DFT results

ZrTiCr2Ge2 [Pmc21], double counting: fixed, bands: pbesol, kelvin: 600
functional: PBEsol+DMFT at 600 K with a fixed double counting
percentage of magnetic-ion-derived states at the poorer edge of the DMFT gap Eg, reported as 0 if Eg is zero or set by a wide band: 0.00 %

hexagonal Nb3Mn3Si2B [P-62m]
functional: r2SCAN meta-GGA
E_f: -0.5 eV/atom

orthorhombic K2O [Pnma]
functional: HSE06 hybrid DFT
calculated minimum direct energy gap: 3.66 eV

triclinic AlSi2Bi [P1]
functional: r2SCAN+rVV10
volume: 23 Å3/atom